Calculated properties

When the (11-20) surface of Al4P2AsSb [R3m] (4.1 Å film) is calculated with HSE06, the electron affinity χ is 3.44 eV.
We ran PBE on a free-standing 2D crystal of Bi3SbTe6 and found that its electron affinity χ is 4.50 eV.
We ran PBE+D3(BJ) on the (1 0 0) surface of orthorhombic Rb2S3 (dirubidium trisulfide) [Cmc21] (film thickness 7.4 Å) and found that its electron affinity χ is 2.75 eV.
When trigonal MgBeO2(11-20) surface [P3m1] (film thickness 7.5 Å) is calculated with PBE, the electron affinity χ is 1.87 eV.
We ran PBEsol on a free-standing 2D crystal of α-platinic oxide [P63mc] (1 monolayer) and found that its electron affinity χ is 5.42 eV.
We ran PBE0 on monoclinic NaScZn4N4(1 0 0) surface [P2/m] (film thickness 5.8 Å) and found that its electron affinity χ is 1.88 eV.
We ran SCAN on trigonal GaAl2As3(11-20) surface [P3m1] (film thickness 10.1 Å) and found that its electron affinity χ is 4.36 eV.
We ran LDA on a sheet of beta-MgCl2 [P-3m1] (1 layer) and found that its electron affinity χ is 2.58 eV.